Computed values

| compound | symmetry | functional | result |
|---|---|---|---|
| Pr2Co2I | P63/mmc | r2SCAN+rVV10 | sizes of spin moments without 4f moments (with spin-orbit coupling, Co) 1.70 μB; net spin moment without 4f moments (with spin-orbit coupling) 2.56 μB per formula unit |
| Ag2 Au1 Ba6 Ir1 | P2_1/c | r²SCAN | resistivity times mean free path along worst axis 70.4 ×10⁻¹⁶ Ω m² |
| As4 Hf1 Ni3 Pd1 Ti2 | Pm | r²SCAN | states at the Fermi level 0.19 per eV per atom |
| At3 Br1 Rb4 | Cmmm | HSE06 | calculated band gap 4.0 eV |
| B2 Ca2 Pd7 Sr1 | R-3m | r²SCAN | resistivity times mean free path along worst axis 40.6 ×10⁻¹⁶ Ω m² |
| Ga1 La1 Pt2 | Pnma | r²SCAN | interband ε2 (3 eV) 14; interband ε2 (5 eV) 8.2 |
| Fe15 Mn2 Sc2 | R-3m | r²SCAN | volume 13 Å³/atom |
| Hf3 O1 | P6_322 | r²SCAN | bulk modulus 160 GPa |
| Ag1 Ca3 Si3 | C2/m | r²SCAN | interband ε2 (0.5 eV) 10; interband ε2 (0.75 eV) 9.0; interband ε2 (1 eV) 10; interband ε2 (1.25 eV) 11; interband ε2 (1.5 eV) 9.4; interband ε2 (2 eV) 13 |
| Nb5 S2 Se2 | C2/m | r²SCAN | formation energy -0.9 eV/atom |
| Ag9 La11 Rh4 | Cmmm | r²SCAN | mean Bader charge (La) 1.32 e; mean Bader charge (Rh) -1.32 e; mean Bader charge (Ag) -1.02 e |
| La2 Rh2 Zn15 | R-3m | r²SCAN | resistivity times mean free path along worst axis 25.2 ×10⁻¹⁶ Ω m² |
| Cu10Ge3 | P63 | r²SCAN | formation energy 0.0 eV/atom |
| As1 La2 Te1 | P4/mmm | r2SCAN+rVV10 | states at the Fermi level 0.38 per eV per atom |
| wurtz-stannite Cu2MnSiS4 | - | r²SCAN | field gradient Vzz (Cu) -1.48 ×10²¹ V/m²; field gradient's asymmetry (Cu) 0.87; quadrupole coupling size (Cu) 7.86 MHz; highest NQR line (Cu) 4.40 MHz; field gradient Vzz (Mn) 1.92 ×10²¹ V/m²; field gradient's asymmetry (Mn) 0.13 |
| Ca1 Sn1 Zn1 | P6_3mc | r²SCAN | mean Bader basin volume (Ca) 14.4 Å³; mean Bader basin volume (Zn) 21.2 Å³; mean Bader basin volume (Sn) 35.1 Å³ |
| Al2 Ca2 La1 Ni4 | C2/m | r²SCAN | volume 19 Å³/atom |
| Ca1 Sr5 Zn4 | P4/mmm | r²SCAN | mean Bader basin volume (Sr) 24.0 Å³; mean Bader basin volume (Ca) 54.6 Å³; mean Bader basin volume (Zn) 39.1 Å³ |
| Cu1 Pb1 Sm1 | P6_3mc | r²SCAN | interband ε2 (0.5 eV) 1.3; interband ε2 (0.75 eV) 8.0; interband ε2 (1 eV) 24; interband ε2 (1.25 eV) 20; interband ε2 (1.5 eV) 19; interband ε2 (2 eV) 31 |
| Sn2TeS3 | C2/m | r2SCAN+rVV10 | hole mass (along b) 0.31 m_e; hole mass (at 6° from [10−1]) 0.83 m_e; hole mass (at 18° from [101]) 4.3 m_e |
| ZrCoAl | P-62m | r²SCAN | mean interband ε2 from 800 to 2500 nm 26 |
| Ba3 Ge2 Si2 | C2/m | r²SCAN | interband ε2 (3 eV) 9.8; interband ε2 (5 eV) 7.1 |
| Ca1 Cs1 F7 Zr1 | Cmcm | r²SCAN | quadrupole coupling size (Ca) 2.28 MHz; highest NQR line (Ca) 0.483 MHz; field gradient Vzz (Zr) 2.47 ×10²¹ V/m²; field gradient's asymmetry (Zr) 0.21; quadrupole coupling size (Zr) 10.5 MHz; highest NQR line (Zr) 3.12 MHz |
| Au1 Ba1 In1 Mg2 | I4mm | r²SCAN | reflectance (450 nm) 65 %; reflectance (550 nm) 61 %; reflectance (633 nm) 62 %; reflectance (650 nm) 61 % |
| Ba1 N3 Ni1 | C2/m | r²SCAN | bulk over shear modulus 3.05; longitudinal sound speed 3.58 km/s; transverse sound speed 1.71 km/s; mean sound speed 1.92 km/s; Debye temperature 214 K; minimum lattice thermal conductivity 0.54 W/(m K) |
| Ag4 Ca3 Zn4 | C2/m | r²SCAN | mean Bader basin volume (Ca) 14.9 Å³; mean Bader basin volume (Ag) 27.6 Å³; mean Bader basin volume (Zn) 20.7 Å³ |
| Y2Co2In2C | C2/m | r²SCAN | formation energy -0.3 eV/atom |
| NaPdPu2S4 | Cmcm | HSE06 | calculated gap of one spin 2.18 eV |
| Au1 K1 S5 | Ibam | r²SCAN | calculated least direct gap with spin-orbit coupling 1.96 eV |
| Au1 Y1 Zn1 | Pnma | r²SCAN | calculated band gap 0.0 eV |
| Ag1 Ga2 Sr2 | C2/m | r²SCAN | nearest neighbours (Ga–Ga) 2.50 Å; nearest neighbours (Ag–Ga) 2.74 Å; nearest neighbours (Sr–Ga) 3.28 Å; nearest neighbours (Sr–Ag) 3.29 Å |
| Ba3SrTc2N6 | P-3m1 | r²SCAN | distance to the next valence band 0.19 eV |